* trigonal strontium nickel copper phosphide Sr3Ni2Cu2P4 (space group #164): r2SCAN colour parameter L* 65, CIE a* -2, colour coordinate b* 8, C* 9
* trigonal cesium bismuth fluoride Cs3Bi2F9 (space group #150): HSE06 calculated energy band gap 5.8 eV
* rhombohedral intermetallic Y2RuGa3 (space group #166): r2SCAN DOS(E_F) 0.60 per eV per atom
* monoclinic intermetallic LaCu9Zn3 (space group #12): r2SCAN product of resistivity and electron mean free path along the least favourable axis 17.3 ×10⁻¹⁶ Ω m²